Simulation summary

Task: estimate the DFT-HSE06 result for Li2Rb3CsSb2 (space group Pm, no. 6).
Answer: E_onset (α = 10 μm⁻¹) 2.227 eV, optical reflectivity at a wavelength of 589 nm 27.55 %, 589 nm refractive index 3.178, extinction coefficient at 589 nm 0.300, 193 nm refractive index 1.082 and extinction coefficient at 193 nm 0.957

Q: What does PET-OMAD-S (machine-learned potential) give for PtScY (space group P-62m, no. 189)?
A: The ΔHf is -0.95 eV per atom.

Q: What does DFT-HSE06 give for the (110) surface plane of Ni2PdSc3 (space group P4/mmm, no. 123) (thickness t = 6.7 Å)?
A: The DOS within ~0.2 eV of EF is 0.558 states/eV per atom.

Task: estimate the DFT-r2SCAN result for P substituting for C (next to 6 Zr) in YZr3C2S2 (space group P3m1) (1 in 8).
Answer: substitution energy -0.24 eV

Q: What does MACE-MPA-0 (machine-learned potential) give for a neutral Lu interstitial in Lu3AlO6 (space group R-3) (40-atom cell, from the pure elements)?
A: The formation energy E_f is 3.15 eV.

Task: estimate the DFT-PBEsol result for Sn2Pb3SeTe4 (space group I4/mmm, no. 139).
Answer: GH 26.67 GPa, modulus of elasticity (Hill average) 67.13 GPa, C11 80.40 GPa, C12 51.70 GPa, C13 5.92 GPa and C33 129.0 GPa

Task: estimate the DFT-HSE06 result for the (001) surface plane of TiAl2SrO6 (space group C2/c, no. 15) (thickness t = 8.3 Å).
Answer: calculated energy gap 4.16 eV

Q: What does DFT-HSE06 give for ScGeSbTe4 (space group Cm, no. 8)?
A: The lattice parameter along the a axis is 13.71 Å, the b-axis lattice constant is 5.967 Å, the unit-cell edge length c is 12.07 Å and the conventional unit-cell parameter β is 117.8 deg.